Calculated properties

YMgZn3 in Cmcm was studied in DFT (r2SCAN), where its bulk elastic modulus equals 65 GPa.